Q: What does r²SCAN+SOC give for monoclinic LaHfNbN3(100) surface [P2_1/m] (16.7 Å thin film) (remark: doubtful: it includes the strain energy of another functional's geometry)?
A: The surface energy σ is 2.22 J m-2.

Q: What does MS-B86bl give for rhombohedral Mg4Au3As(10-10) surface [R-3m] (6.7 Å thin film) (remark: doubtful: it includes the strain energy of another functional's geometry)?
A: The surface energy σ is 0.82 J m-2.